| crystal | case | method | remark | result |
|---|---|---|---|---|
| interstitial O near the interface of amorphous Al2O3 on amorphous InGa3Zn2O8 | 5.8 Å into the amorphous InGa3Zn2O8 from interface 1, bonded to 1 O at charge +2, bonded to 1 Ga + 2 In + 1 Zn at charge -2 | HISS | one site in one model; the defect moves or rebonds away from this site; the same calculation in HSE06 missed its lab check | U_eff (q = +1) 0.25 eV |
| (0001)-oriented SiC (4H polytype) with one OH bonded to each uppermost silicon atom | band of the Si-O stretch of OH bonded to Si (the lower in wavenumber of 2 such; 10 modes per cell) at the reacting site before the step O-H* + HfCl4 → O-HfCl3* + HCl, supercell cross-section 1.0 nm² | rev-vdW-DF2 | an idealized termination | average length of the stretching bonds 1.670 Å |
| gas-phase reaction [RhCl(CO)2]2 → 2 RhCl(CO)2 | - | a collision-limit estimate on PBE0-D3(BJ) | not checked against measurements | upper-limit estimate of log10(k$_{∞}$ / s⁻¹) at T = 200 °C -6.8; upper-limit estimate of log10(k$_{∞}$ / s⁻¹) at T = 300 °C -2.1; upper-limit estimate of log10(k$_{∞}$ / s⁻¹) at T = 400 °C 1.2 |
| Si-doped GaAlAs$_{2}$ (P-4m2, 6.25% of Al sites substituted, 6.8×10²⁰ cm⁻³) | atomically ordered alloy, neutral dopants on a regular lattice, r2SCAN cell of the dopant-free crystal, SOC off | LAK on r²SCAN geometries | not checked against measurements; the sampled k-points may miss some valleys | E$_{F}$ − E$_{CBM}$ 0.375 eV |
| otherwise clean InN(10-10) | reaction Ga(CH3)2* + H* → GaCH3* + CH4(g) (elimination from an adsorbed fragment; the group's CH3 leaves with the other site's H) at two bonded surface atoms (In-H and N-Ga(CH3)2), 1.61 nm² cell | RPBE//r²SCAN+rVV10 | not checked against measurements; a carrier lies partly on the slab's underside; the surface rearranged as it relaxed | forward activation energy 1.63 eV; reverse barrier height with respect to the products in their adsorbed state 1.92 eV |
| amorphous In-Ga-Zn-O (In:Ga:Zn = 1:2:1) | O atom (neighbours Ga at 1.80 Å (which has 4 O), Zn at 1.90 Å (4 O), Zn at 1.93 Å (4 O)), non-defective cell, melt-quench realization 6, spectrum broadened by 1 eV, photon energies calibrated using the experimental ZnO peak | r²SCAN with a full core hole | such values missed their lab check; a learned potential made the glass | onset energy of the oxygen K-edge NEXAFS spectrum at the 0.25 Mb level 532.17 eV; center of gravity of the O K-edge absorption from 528 to 548 eV 538.58 eV; O K-edge NEXAFS peak position (1st of 2) 534.8 eV; E$_{peak}$ (O K-edge XAS, 2nd of 2 peaks) 538.0 eV |
| amorphous In2O3 | In atom (bonded to 6 O; to 5 O without the defect; 3.44 Å from the defect) at an O vacancy holding two H (charge +2; as one H on metal and a hydroxyl; the missing O was bonded to 3 In; nearest metals In at 2.2 Å, In at 2.3 Å, In at 2.4 Å, In at 3.2 Å and In at 3.2 Å) | LAK on r²SCAN geometries | such values missed their lab check, which had only other elements; a learned potential made the glass | ¹¹⁵In NMR quadrupolar coupling parameter C_Q -322 MHz |
| zero-bias junction of w-AlN(0001) with Ni-terminated NiSi$_{2}$(001) on both sides | 8 cation planes thick, fluorite-type NiSi2 strained to fit the film, abrupt single-domain model, polarized from bottom to top, with one N vacancy in the outermost layer at the top interface, one per 75 Å², neutral cell | PBEsol on r²SCAN+rVV10 geometries | not checked against measurements; an electrode reconstructed | uncorrected vacancy formation energy referenced to N$_{2}$ at 0 K 3.17 eV |